| compound | space group | system | method | result |
|---|---|---|---|---|
| SrCo2Ga2 | P4/nmm, no. 129 | - | DFT-PBEsol | a-axis length 4.164 Å; lattice parameter c 9.723 Å; crystallographic density Dx 6.795 g/cm3; mean nearest-neighbour distance 2.541 Å; shortest interatomic distance 2.381 Å |
| Heusler MgNi2In | Fm-3m, no. 225 | (110) surface plane, 6.5 Å thick | DFT (LDA) | mean density of states in a window of roughly ±0.2 eV centred on EF 0.637 states/eV per atom |
| KRb4AuO2Te | P4/mmm, no. 123 | - | DFT-HSE06 | stiffness matrix element C44 7.56 GPa; formation energy referenced to the P4/mmm phases of K5AuO2Te and Rb5AuO2Te 5.570 meV/atom; Poisson's ratio from the Hill-averaged bulk and shear moduli 0.299; isotropic aggregate VP 2.922 km s⁻¹; aggregate shear-wave velocity VS 1.564 km s⁻¹; elastic-constant Debye temperature TD 161.3 K |
| Y6MoO12 | R-3 | Ti substituting for Y, 1 in 12 | WC | total magnetic moment per cell 0.999 μ_B |